DFT results

Cleavage through a sheet of Ti on Mo sites in the (001) plane of MoSi2 (space group I4/mmm) (C11b structure, 2.44 Ti per nm² or 1 per 4 primitive cells of the plane, neutral cell, cut between atomic planes 1.33 Å apart, with Si outermost on both sides) was studied in PBEsol on rescaled r2SCAN geometries (remark: not checked against measurements), where its change in the rigid work of separation per Ti atom (from the pure crystal's) equals -0.43 eV, its peak traction (in rigid separation, estimated at r2SCAN's peak opening) equals 34.3 GPa and its relative change in the peak traction (from the pure crystal's, estimated at r2SCAN's peak opening) equals -4.3 %.